Compound & Symmetry & System & Method & Remark & Result \\
\hline
Pd$_2$In & Pnma, #62 & - & TASK & not checked against measurements & ballistic-limit conductance per cross-sectional area, current crossing the (111) plane 0.598 ×10¹⁵ S/m²; mean ballistic G/A, averaged over all planes 0.589 ×10¹⁵ S/m² \\
LiRh3 & Imm2 & - & DFT (r2SCAN) & not checked against measurements & ballistic-limit conductance per cross-sectional area, current crossing the (111) plane 1.30 ×10¹⁵ S/m²; mean ballistic G/A, averaged over all planes 1.15 ×10¹⁵ S/m² \\
TaIr & Pmma & - & RPBE & not checked against measurements; the lattice has imaginary phonons at 295 K in one or more functionals & ballistic-limit conductance per cross-sectional area, current crossing the (001) plane 0.708 ×10¹⁵ S/m²; ballistic-limit conductance per cross-sectional area, current crossing the (100) plane 0.635 ×10¹⁵ S/m²; ballistic-limit conductance per cross-sectional area, current crossing the (010) plane 0.932 ×10¹⁵ S/m²; ballistic-limit conductance per cross-sectional area, current crossing the (110) plane 0.935 ×10¹⁵ S/m²; ballistic-limit conductance per cross-sectional area, current crossing the (101) plane 0.711 ×10¹⁵ S/m²; ballistic-limit conductance per cross-sectional area, current crossing the (011) plane 0.939 ×10¹⁵ S/m² \\
Lu$_2$Ni$_2$Al & Immm, #71 & - & DFT (r2SCAN) & not checked against measurements & ballistic-limit conductance per cross-sectional area, current crossing the (111) plane 0.601 ×10¹⁵ S/m²; mean ballistic G/A, averaged over all planes 0.554 ×10¹⁵ S/m² \\
Nb$_5$B$_6$ & Cmmm, #65 & cell chosen so that a < b & hybrid DFT (HSE06) & not checked against measurements & ballistic-limit conductance per cross-sectional area, current crossing the (001) plane 0.557 ×10¹⁵ S/m²; ballistic-limit conductance per cross-sectional area, current crossing the (100) plane 0.608 ×10¹⁵ S/m²; ballistic-limit conductance per cross-sectional area, current crossing the (010) plane 0.563 ×10¹⁵ S/m²; ballistic-limit conductance per cross-sectional area, current crossing the (110) plane 0.608 ×10¹⁵ S/m²; ballistic-limit conductance per cross-sectional area, current crossing the (101) plane 0.572 ×10¹⁵ S/m²; ballistic-limit conductance per cross-sectional area, current crossing the (011) plane 0.556 ×10¹⁵ S/m² \\
ZrPtGa & P-62m & - & LAK & not checked against measurements; the lattice has imaginary phonons at 295 K in one or more functionals & ballistic-limit conductance per cross-sectional area, current crossing the (0001) plane 0.528 ×10¹⁵ S/m²; ballistic-limit conductance per cross-sectional area, current crossing the (10$\bar{1}$0) plane 0.0605 ×10¹⁵ S/m²; ballistic-limit conductance per cross-sectional area, current crossing the (11$\bar{2}$0) plane 0.0599 ×10¹⁵ S/m²; ballistic-limit conductance per cross-sectional area, current crossing the (10$\bar{1}$1) plane 0.456 ×10¹⁵ S/m²; mean ballistic G/A, averaged over all planes 0.269 ×10¹⁵ S/m² \\
Ni$_3$Sn$_4$ & C2/m, #12 & - & hybrid DFT (HSE06) & not checked against measurements & ballistic-limit conductance per cross-sectional area, current crossing the (001) plane 0.498 ×10¹⁵ S/m²; ballistic-limit conductance per cross-sectional area, current crossing the (100) plane 0.426 ×10¹⁵ S/m²; ballistic-limit conductance per cross-sectional area, current crossing the (010) plane 0.642 ×10¹⁵ S/m²; ballistic-limit conductance per cross-sectional area, current crossing the (110) plane 0.622 ×10¹⁵ S/m²; ballistic-limit conductance per cross-sectional area, current crossing the (101) plane 0.446 ×10¹⁵ S/m²; ballistic-limit conductance per cross-sectional area, current crossing the (011) plane 0.620 ×10¹⁵ S/m² \\
alpha-WB & I4$_1$/amd, #141 & - & hybrid DFT (HSE06) & not checked against measurements & ballistic-limit conductance per cross-sectional area, current crossing the (001) plane 0.545 ×10¹⁵ S/m²; ballistic-limit conductance per cross-sectional area, current crossing the (100) plane 0.772 ×10¹⁵ S/m²; ballistic-limit conductance per cross-sectional area, current crossing the (110) plane 0.747 ×10¹⁵ S/m²; ballistic-limit conductance per cross-sectional area, current crossing the (101) plane 0.767 ×10¹⁵ S/m²; ballistic-limit conductance per cross-sectional area, current crossing the (111) plane 0.746 ×10¹⁵ S/m²; mean ballistic G/A, averaged over all planes 0.703 ×10¹⁵ S/m² \\